DFT results

Compound & Space group & Functional & Remark & Result \\
\hline
Mg2GeSn & I4/mmm, no. 139 & DFT-LDA & without LO-TO splitting & maximum zone-center phonon frequency (no LO-TO splitting) 223 cm^-1 \\
ZrSc2Pt3Pd3In3 & Imm2, no. 44 & MACE-MPA-0 (machine-learned potential) & - & enthalpy of formation -0.9 eV/atom \\